Simulation summary

With HSE06, we obtain for O at an interstitial site in amorphous InGaZnO4 formed by cooling at 270 K/ps (at a site where it rests at charge 0 as a peroxide ion, with O bonded to Ga at 1.84 Å, Zn at 2.01 Å, and O bonded to In at 2.13 Å) (remark: a learned potential made the glass; not checked against measurements, and a related check on crystals missed; the RPA puts such levels lower in energy; one site in one model) an Ec − ε(2-/0) of 0.99 eV.